Formula  Space group  Case  Theory  Remark  Result
6H-LiBa3Ru2O9  -  -  HSEsol  not the ground state  highest spin magnetic moment among all atomic sites 1.263 μB
AgCrSe2  R3m  (11-20) surface, 3.8 Å film  PBE  -  highest spin magnetic moment among all atomic sites 2.843 μB
rhombohedral NiSnBr6  R3  -  HSEsol  -  highest spin magnetic moment among all atomic sites 1.578 μB
rhombohedral TiAlGa2O6  R3  -  PBEsol  -  highest spin magnetic moment among all atomic sites 0.828 μB; ΔE_mix vs. R3 TiAl3O6 and R3 TiGa3O6 4.221 meV per atom